First-principles data

According to DFT (PBEsol), the band of the C-C stretch of CH3 bonded to C (2 modes per cell) at the reacting site before the step ZnEt* → Zn* + Et* (earlier: ZnEt2 dissociates at its bond to Et) on bare (0001)-oriented Ru (cell area 1.0 nm²) has an average length of the stretching bonds of 1.527 Å.